DFT results

We ran PBEsol ΔSCF on r2SCAN+rVV10 geometries on an F atom (bonded to N; one of 3 alike) of intact adsorbed NF3 on hydroxylated m-HfO2(-111) with terminal and bridging OH coverages of 2.3 and 2.3 nm⁻² (coverage 0.76 per nm²) (remark: not checked against measurements; at best metastable, as a reacted form is lower; less sure, as electrons probably drifted into a level that the hole pulls down) and found that its F 1s XPS chemical shift referenced to the F atom bonded to N in the free NF3 molecule is -1.28 eV.
We ran r2SCAN ΔSCF on r2SCAN+rVV10 geometries on an F atom (in F6Mo; bonded to Mo, and to Al of the surface; one of 4 alike) of reacted MoF6 (turned into F6MoO (with O from the slab, on Al)) on F-terminated amorphous Al2O3 (7.2 F nm⁻²) (coverage 0.90 per nm²) (remark: not checked against measurements; one small patch, and a learned potential made the glass; the surface is metastable, as it has a lower form; other products may be lower) and found that its F 1s XPS chemical shift referenced to the F atom bonded to Mo in the free MoF6 molecule is -0.52 eV, its initial-state contribution to the F 1s core-level shift relative to F bonded to Mo in gas-phase MoF6 is -0.06 eV and its final-state relaxation contribution to the F 1s chemical shift from fluorine bonded to molybdenum in the free MoF6 molecule is -0.46 eV.
We ran PBEsol ΔSCF on r2SCAN+rVV10 geometries on an F atom (bonded to Si of the surface) of reacted WF6 (split into F5W (on O) and F (on Si)) on dehydrated a-SiO2 surface carrying free OH groups (1.4 per nm²) alongside strained, exposed Si atoms (coverage 0.69 per nm²) (remark: not checked against measurements; one small patch, and a learned potential made the glass; the surface is metastable, as it has a lower form; other products may be lower) and found that its F 1s XPS chemical shift referenced to the F atom bonded to W in the free WF6 molecule is -0.75 eV.